Calculated properties

short-circuited TiN(111)/Al$_{0.67}$Sc$_{0.33}$N(0001)/TiN(111) capacitor with a wurtzite film and Ti-terminated electrodes, 8 cation planes thick, ordered alloy with zigzag chains of the rarer cation, rock-salt TiN strained to fit the film, abrupt single-domain model, polarized from bottom to top, with one added H atom in the layer of cation plane 6 from the bottom, one per 55 Å², neutral cell
functional: PBEsol with a finer k-mesh on r2SCAN+rVV10 geometries
remark: not checked against measurements; the electrode is strained by up to 5.6%
ΔE$_{f}$(added H), H$_{2}$ reference at 0 K, uncorrected: 0.98 eV